Q: What does DD-PBE0 give for a +2 charged peroxide defect (self-trapped holes) in amorphous InGaZnO4 (located within a few Å of an O atom contributing to the VBM, whose bonds were originally 1.87 Å to Ga and 1.94 and 2.07 Å to Zn) (remark: a learned potential made the glass; not checked against measurements, and a related check on crystals missed; a single hole may be bound too weakly; one site in one model)?
A: The correlation energy U is -1.26 eV.

Q: What does transition-state theory on r2SCAN+rVV10 give for the reaction O-H* + HfCp2Cl2 → O-Hf(C5H5)2Cl* + HCl (HfCp2Cl2 = dichlorobis(cyclopentadienyl)hafnium) at a full inhibitor layer of acetic acid (bound by AcOH + OH* → C2H3O2* + H2O; 3.4 per nm²) on OH-terminated amorphous SiO2 (4.1 OH nm⁻²) (in-plane cell area 1.45 nm², pressure of the gas 10 Pa) (remark: not checked against measurements; a spectator ligand has slipped on or left its metal; an unconfirmed saddle; one patch of a glass that a learned potential made; the slab has a lower form; with estimated vibrations)?
A: The log10(net TOF / s⁻¹) at 150 °C, without competing reactions is -24.8, the log10(net TOF / s⁻¹) at 250 °C, without competing reactions is -20.7 and the log10(net TOF / s⁻¹) at 350 °C, without competing reactions is -17.8.

Q: What does r2SCAN ΔSCF give for S on O's site next to a vacancy of O in monoclinic HfO2 (P21/c) (charge 0, on the O site with 3 Hf at 2.04 to 2.14 Å, atom: O with 4 Hf at 2.09 to 2.25 Å, 3.1 Å from the defect) (remark: such values missed their lab check)?
A: The O 1s core-level shift relative to the same site in the perfect crystal is 0.22 eV, the O 1s BE shift referenced to the mean over O sites in the pristine host is 0.47 eV, the O 1s BE shift due to initial-state effects, relative to the same lattice site in the pristine bulk is 0.26 eV and the screening contribution to the O 1s binding-energy shift with respect to the corresponding site in the pristine crystal is -0.04 eV.